Computed values

According to MACE-MPA-0 (machine-learned potential), CaLaFe4Ge4 (space group P4/mmm) (remark: doubtful: it relaxed to a cell whose proportions differ from the given one's by over 8%) has an atomic volume of 17.1 Å³/atom. At the r2SCAN+rVV10 level, Y3CoAl3Si2 (space group P-62m) shows an atomic volume of 18.7 Å³/atom. At the r2SCAN level, Li2Ba7Sn2P12O40 (space group P-1) shows a ΔH_f of -2.72 eV/atom. According to MACE-MPA-0 (machine-learned potential), InAl5NSb5 (space group P3m1) has an atomic volume of 27.6 Å³/atom.